DFT results

r²SCAN run on fluorine substituting for oxygen in amorphous InGaZnO₄, 3-fold O site, pre-defect bonds to In of 2.05/2.06/2.12 Å (remark: a learned potential made the glass; not checked against measurements; one site in one model) finished: Fermi level, counted upwards from the conduction band minimum, at which the ion takes two electrons and parts into a neutral O vacancy and a distant ion (charge +1) = 0.58 eV